r2SCAN+rVV10 predicts that Lu2Si4TaNbO16 (P-4m2) (remark: doubtful: it includes the strain energy of another functional's geometry) has a mixing enthalpy with respect to I-4m2 LuSi2NbO8 and I-4m2 LuSi2TaO8 of -0.001 meV atom⁻¹.